Task: estimate the r²SCAN result for the Si dangling bond with one Ge, one O and one Si neighbour near the interface of HfO$_2$/SiO$_2$ on (001)-oriented Si$_{0.75}$Ge$_{0.25}$ strained to Si (0.6 Å into the Si0.75Ge0.25 from interface 1, the upper (001) face of Si0.75Ge0.25 against SiO2, total charge +1, reaction: Si-H → H in one of that atom's back bonds) (remark: one path at one site in one model; the end is hardly a minimum; only H's modes are counted, with one too many at the saddle; the same calculation in HSE06 missed its lab check).
Answer: ΔE$_{ZPE}$‡ (forward, H) -0.059 eV, forward-barrier shift from zero-point motion with deuterium -0.042 eV, zero-point correction to the reverse barrier with hydrogen -0.023 eV, ΔE$_{ZPE}$,rev (D) -0.016 eV, zero-point energy correction to the reaction energy, with hydrogen -0.036 eV and zero-point vibrational energy (ZPVE) correction to the energy of reaction, deuterium case -0.026 eV